Calculated properties

compound & space group & system & method & remark & result \\
\hline
Hf8VMo & P21/m & 2 + 2 superlattice & r²SCAN & - & DOS within ~0.4 eV of E$_F$ 0.886 states/eV per atom; spin polarization near the Fermi level -4.67 %; maximum atom-resolved spin moment 2.107 μ_B \\
AlAg & P$\bar{6}$m2 & m/n superlattice, m = 3, n = 3 & LDA & - & DOS within ~0.4 eV of E$_F$ 0.319 states/eV per atom \\
Cd4S2SeTe & I-4 & - & HSE & - & volume 28.6 Å³ per atom \\
Pt$_3$Rh$_3$Mg$_4$In$_2$ & P4/mmm & m/n superlattice, m = 1, n = 1 & rMS-RPBEl & doubtful: it includes the strain energy of another functional's geometry & ΔH$_f$ -0.60 eV/atom \\
Co$_4$PdPtNi$_6$ & P3m1 & m/n superlattice, m = 1, n = 1 & OFR2 & - & net spin moment 0.97 μB/atom \\
ordered Cs$_{0.5}$K$_{0.5}$NbN$_2$ & F$\bar{4}$3m & - & HSE & - & volume 21.5 Å³ per atom \\
ordered PtPdNiAl$_{0.5}$Ga$_{0.5}$ & Pmmm & m/n superlattice, m = 1, n = 1 & GGA-PBEsol & - & volume 13.3 Å³ per atom \\
AgGaSeS & Pmm2 & m/n superlattice, m = 3, n = 3 & HSE & - & ΔH$_f$ -0.57 eV/atom \\